When Co4NiAgS8 in F-43m is calculated with DFT (r2SCAN), the modulus of rigidity (G) is 38.2 GPa, the Young's modulus E is 103 GPa, the Poisson's ratio is 0.34, the calculated density is 5.02 g/cm^3, the bulk modulus of elasticity is 107 GPa and the universal anisotropy is 0.19.
We ran DFT (r2SCAN) on AlZn7Ca2 in P-4m2 and found that its modulus of rigidity (G) is 24.1 GPa, its Young's modulus E is 64.1 GPa, its Poisson's ratio is 0.33, its calculated density is 5.03 g/cm^3, its bulk modulus of elasticity is 62.7 GPa and its universal anisotropy is 1.2.
When Au3Ag2Cu3 in Immm is calculated with DFT (r2SCAN), the modulus of rigidity (G) is 31.9 GPa, the Young's modulus E is 89.0 GPa, the Poisson's ratio is 0.39, the calculated density is 13.6 g/cm^3, the bulk modulus of elasticity is 139 GPa and the universal anisotropy is 4.2.
When Ti3Cu2Ga in P4/mmm is calculated with DFT (r2SCAN), the modulus of rigidity (G) is 62.1 GPa, the Young's modulus E is 161 GPa, the Poisson's ratio is 0.29, the calculated density is 6.41 g/cm^3, the bulk modulus of elasticity is 130 GPa and the universal anisotropy is 1.1.
When Nb4Al2C in Fd-3m is calculated with DFT (r2SCAN), the modulus of rigidity (G) is 102 GPa, the Young's modulus E is 260 GPa, the Poisson's ratio is 0.28, the calculated density is 6.76 g/cm^3, the bulk modulus of elasticity is 196 GPa and the universal anisotropy is 0.14.
We ran DFT (r2SCAN) on Sc2Mg3Ag2Au in P-4m2 and found that its modulus of rigidity (G) is 33.6 GPa, its Young's modulus E is 87.2 GPa, its Poisson's ratio is 0.30, its calculated density is 6.16 g/cm^3, its bulk modulus of elasticity is 72.2 GPa and its universal anisotropy is 1.6.
When C10H16Cl4N6Pd in P-1 is calculated with r²SCAN+rVV10, the modulus of rigidity (G) is 5.1 GPa, the Young's modulus E is 13.8 GPa, the Poisson's ratio is 0.36, the calculated density is 1.98 g/cm^3, the bulk modulus of elasticity is 14.6 GPa and the universal anisotropy is 6.5.
When Ca3Ag2Ge in P-3m1 is calculated with DFT (r2SCAN), the modulus of rigidity (G) is 27.3 GPa, the Young's modulus E is 68.1 GPa, the Poisson's ratio is 0.25, the calculated density is 4.66 g/cm^3, the bulk modulus of elasticity is 45.2 GPa and the universal anisotropy is 0.20.
We ran DFT (r2SCAN) on Zn2Ir2Co2TaHf in P-4m2 and found that its modulus of rigidity (G) is 72.7 GPa, its Young's modulus E is 195 GPa, its Poisson's ratio is 0.34, its calculated density is 14.3 g/cm^3, its bulk modulus of elasticity is 206 GPa and its universal anisotropy is 1.5.
We ran DFT (r2SCAN) on Sn2Al3Y3 in Cmcm and found that its modulus of rigidity (G) is 42.6 GPa, its Young's modulus E is 106 GPa, its Poisson's ratio is 0.25, its calculated density is 5.13 g/cm^3, its bulk modulus of elasticity is 70.7 GPa and its universal anisotropy is 0.74.
We ran DFT (r2SCAN) on Zn2Zr2Sc in Cmcm and found that its modulus of rigidity (G) is 41.0 GPa, its Young's modulus E is 108 GPa, its Poisson's ratio is 0.31, its calculated density is 6.12 g/cm^3, its bulk modulus of elasticity is 94.6 GPa and its universal anisotropy is 0.99.
When Mg2Al2Te5 in P-3m1 is calculated with r²SCAN+rVV10, the modulus of rigidity (G) is 17.8 GPa, the Young's modulus E is 45.0 GPa, the Poisson's ratio is 0.26, the calculated density is 4.58 g/cm^3, the bulk modulus of elasticity is 30.3 GPa and the universal anisotropy is 0.74.